With RPBE ΔSCF on r²SCAN+rVV10 geometries, we obtain for a surface Ni atom (bonded to H and 5 Si, and to Ge of the adsorbate; 0.2 Å above the adsorbate-free surface's top heavy atom) beside intact adsorbed GeH4 on NiSi(010) (clean surface, Pnma indexing, b = shortest axis) (coverage 0.89 × 10¹⁴ cm⁻²) (remark: its lab check passed, but had no case like this; the thin slab distorts; the surface is metastable, as it has a lower form; partly dissociated, with a bond stretched by over 18%; its calibration, in a metal, may not carry over; at best metastable, as a reacted form is lower) a core-level Ni 2p3/2 binding energy (from the Fermi level, calibrated to one measured line) of 853.23 eV. Calculations on TaI4 adsorbed on N-terminated ε-TaN(10-11) with r²SCAN+rVV10//rev-vdW-DF2 (remark: the same calculation in rev-vdW-DF2 missed its lab check on binding energies; some starts fell apart, so it may be short-lived) yield a harmonic free energy of adsorption at 10 Pa (200 °C) of -4.29 eV, a harmonic free energy of adsorption at 10 Pa (300 °C) of -4.00 eV and a harmonic free energy of adsorption at 10 Pa (400 °C) of -3.71 eV. Calculations on La3Pd4 (R-3) (r2SCAN structure) with r²SCAN with spin–orbit coupling + Boltzmann transport with a constant mean free path (remark: not checked against measurements) yield a transverse orbital magnetoresistance Δρ/ρ (averaged over three axes, with field times mean free path at 100 T nm) of 3.4 %, a transverse orbital magnetoresistance Δρ/ρ (averaged over three axes, with field times mean free path at 1000 T nm) of 95 %, a longitudinal orbital magnetoresistance Δρ/ρ (averaged over three axes, with field times mean free path at 100 T nm) of 1.8 % and a longitudinal orbital magnetoresistance Δρ/ρ (averaged over three axes, with field times mean free path at 1000 T nm) of 38 %. With transition-state theory on r²SCAN+rVV10, we obtain for the reaction SiHCl3(g) → SiCl3* + H* (dissociative adsorption; SiCl3 goes to the Si rest atom and H to the Si adatom) at an adatom and the nearest rest atom (bare Si and bare Si) on clean Si(111)-2×2 with adatoms (computational cell spanning 1.54 nm^2) (remark: this method missed its lab check on barriers; a barrierless path may exist) a log10 of the rate of crossing the barrier in s⁻¹ (from the gas at 1 Torr, per free site, 400 °C) of 1.2, a log10 of the rate of crossing the barrier in s⁻¹ (from the gas at 1 Torr, per free site, 600 °C) of 1.3, a log10 of the rate of crossing the barrier in s⁻¹ (from the gas at 1 Torr, per free site, 800 °C) of 1.4, a log10 of the rate of crossing the barrier in s⁻¹ (from the gas at 1 Torr, per free site, 1000 °C) of 1.4, a log10 of the rate constant of crossing the barrier in s⁻¹ (from the adsorbed state, 400 °C) of 9.2 and a log10 of the rate constant of crossing the barrier in s⁻¹ (from the adsorbed state, 600 °C) of 9.8. With LAK on r²SCAN geometries, we obtain for Si$_{3}$Ge (space group P-4m2) with 12.5% of the Ge atoms replaced by In (1.5×10²¹ cm⁻³) (non-SOC calculation, ordered alloy host at its undoped r2SCAN lattice constants, periodic neutral impurity array) (remark: not checked against measurements) an energy of the conduction valley at 0.33 of the way from Γ to Z relative to the band edge (undoped host) of 0.156 eV and a change on doping in the energy of the conduction valley at 0.33 of the way from Γ to Z relative to the band edge of -0.013 eV. With DFT-r2SCAN, we obtain for a Ga atom (bonded to 4 O at 1.79 to 1.90 Å) in amorphous indium gallium zinc oxide with an atomic ratio of In:Ga:Zn = 2:1:1 (quenched, defect-free, sample ID 7) (remark: such values missed their lab check; a learned potential made the glass) a quadrupole coupling C_Q of ⁷¹Ga of -16.0 MHz and a field-gradient asymmetry η of 0.60. With HISS, we obtain for a Si dangling bond (backed by two O and one Ge) with P in place of the Si near the interface of SiO2 on Ge(001) (1.1 Å into the amorphous SiO2 from interface 2) (remark: one site in one model; not checked against measurements) a passivation reaction energy (negative if exothermic) exchanging atoms with black P and Si (Fermi level at mid-gap of Ge) of 1.27 eV. Calculations on an In atom (bonded to 5 O; to 6 O without the defect; 2.34 Å from the defect) at an O vacancy holding one H (charge +1; as H on metal; the missing O was bonded to 3 In and 1 Ga; nearest metals In at 2.1 Å, In at 2.2 Å, Ga at 2.3 Å, In at 2.3 Å and Ga at 3.3 Å) in amorphous InGaZnO$_{4}$ (a-InGaZnO$_{4}$) with HSE06 on r²SCAN geometries (remark: such values missed their lab check, which had only other elements; a learned potential made the glass) yield a quadrupole coupling C_Q of ¹¹⁵In of -156 MHz.